Compound & Functional & Remark & Result \\
\hline
ScGe/AlGaN$_2$(0001) stack & r2SCAN with HSE06 band edges & this method failed its lab check & barrier height Φ$_{Bn}$ 1.40 eV; barrier height Φ$_{Bp}$ 2.78 eV \\
TaRh$_3$/InP(001) stack & r2SCAN with HSE06 band edges & this method failed its lab check & barrier height Φ$_{Bn}$ 0.51 eV; barrier height Φ$_{Bp}$ 0.83 eV \\
GdSi$_2$/Si(001) stack, with P segregation & r2SCAN with HSE06 band edges & this method failed its lab check; 4f levels left out & barrier height Φ$_{Bn}$ 0.37 eV; barrier height Φ$_{Bp}$ 0.75 eV \\
V(110) on top of A-type sesquioxide-structured La$_2$O$_3$(0001) & r2SCAN+rVV10 with HSE06 band edges & - & barrier height Φ$_{Bn}$ 1.00 eV \\